Calculated properties

LDA gives a neutral Si-site vacancy (V_Si) (next to 4 Si) in a sheet of Si2Se (Se-rich case, periodic cell with 24 atoms) (remark: doubtful: it includes the strain energy of another functional's geometry) a formation enthalpy of 2.22 eV. r²SCAN predicts that Pb substituting for Zn in chalcopyrite ZnSnAs2 (I-42d) (1 in 8) (remark: doubtful) has a substitutional energy of 2.02 eV. PBEsol gives the (100) face of PtNi6Zn2 (C2/m) (film 15.1 angstroms in thickness) a surface energy σ of 2.12 J/m^2. OFR2 gives Y5Si3 (Fmmm) a mean density of states in a window of roughly ±0.4 eV centred on EF of 1.085 states/eV per atom. OFR2 predicts that Sb substituting for Sc in scheelite-type ScVO4 (I41/a) (1 in 4) (remark: doubtful: it includes the strain energy of another functional's geometry) has a substitutional energy of 6.57 eV. HISS predicts that a neutral N vacancy (next to 3 Nb and 2 Ta) in TaNbN2 (P321) (36-atom cell) has a mean density of states in a window of roughly ±0.4 eV centred on EF of 0.143 states/eV per atom. HSE06 predicts that CsTiSeS2 (P-1) has a V/N of 32.1 A^3/atom. MACE-MPA-0 (machine-learned potential) predicts that Ga5N2P3 (Imm2) has an enthalpy of formation of -0.30 eV per atom.